According to r²SCAN, LiWO2(AsO4) (Pna21) has a cell volume per atom of 11.4 Å³ per atom.